Simulation summary

Calculations on Ti3AlB (Pm-3m) (on the lattice of Ti3AlC) with DFT (PBE) yield a calculated band-gap energy of 0.00 eV.